Calculations on InZr₄PN₂ (No. 187) with r²SCAN yield an absorptive part of the interband relative permittivity at 3 eV of 17 and an absorptive part of the interband relative permittivity at 5 eV of 7.8.
With r²SCAN, we obtain for SnMn₂Ti₂ (No. 65) an absorptive part of the interband relative permittivity at 3 eV of 17 and an absorptive part of the interband relative permittivity at 5 eV of 7.5.
With r²SCAN, we obtain for Ga₂ZnTi₃ (No. 123) an absorptive part of the interband relative permittivity at 0.5 eV of 49, an absorptive part of the interband relative permittivity at 0.75 eV of 43, an absorptive part of the interband relative permittivity at 1 eV of 31, an absorptive part of the interband relative permittivity at 1.25 eV of 23, an absorptive part of the interband relative permittivity at 1.5 eV of 23 and an absorptive part of the interband relative permittivity at 2 eV of 17.
Calculations on BiZnPd₆Ba₂ (No. 12) with r²SCAN yield an absorptive part of the interband relative permittivity at 0.5 eV of 38, an absorptive part of the interband relative permittivity at 0.75 eV of 29, an absorptive part of the interband relative permittivity at 1 eV of 29, an absorptive part of the interband relative permittivity at 1.25 eV of 22, an absorptive part of the interband relative permittivity at 1.5 eV of 19 and an absorptive part of the interband relative permittivity at 2 eV of 21.
With r²SCAN, we obtain for Ti6BP2 (P-62m) an absorptive part of the interband relative permittivity at 3 eV of 16 and an absorptive part of the interband relative permittivity at 5 eV of 9.4.
With r²SCAN, we obtain for Sn₂CuTlS₄ (No. 63) an absorptive part of the interband relative permittivity at 3 eV of 9.5 and an absorptive part of the interband relative permittivity at 5 eV of 10.
With r²SCAN, we obtain for SnMgLa (No. 194) an absorptive part of the interband relative permittivity at 3 eV of 16 and an absorptive part of the interband relative permittivity at 5 eV of 8.1.
With r²SCAN, we obtain for CuIr₃Hf₄ (No. 25) an absorptive part of the interband relative permittivity at 0.5 eV of 80, an absorptive part of the interband relative permittivity at 0.75 eV of 57, an absorptive part of the interband relative permittivity at 1 eV of 37, an absorptive part of the interband relative permittivity at 1.25 eV of 28, an absorptive part of the interband relative permittivity at 1.5 eV of 22 and an absorptive part of the interband relative permittivity at 2 eV of 19.